Simulation summary

ωB97X-D3(BJ) predicts that gaseous FeOBr2⁺ (sextet, rearranged, cation of: dibromooxoiron) has a lowest Hirshfeld spin population on a single Br atom of 0.23 and a highest bromine atomic spin population (Hirshfeld) of 0.42.

ωB97X-D3(BJ) gives gaseous ZrCpBr3⁻ (doublet, anion of: tribromo(cyclopentadienyl)zirconium) a lowest Hirshfeld spin population on a single Br atom of 0.03 and a highest bromine atomic spin population (Hirshfeld) of 0.06.

ωB97X-D3(BJ) gives gaseous IrOBr3⁺ (doublet, cation of: tribromooxoiridium) a lowest Hirshfeld spin population on a single Br atom of 0.02 and a highest bromine atomic spin population (Hirshfeld) of 0.10.

ωB97X-D3(BJ) predicts that gaseous Ti(MeCp)Br3⁺ (doublet, cation of: tribromo(methylcyclopentadienyl)titanium) has a lowest Hirshfeld spin population on a single Br atom of 0.02 and a highest bromine atomic spin population (Hirshfeld) of 0.20.

ωB97X-D3(BJ) gives gaseous [(InBr3)2]⁻ (doublet, anion of: indium tribromide dimer) a lowest Hirshfeld spin population on a single Br atom of 0.00 and a highest bromine atomic spin population (Hirshfeld) of 0.16.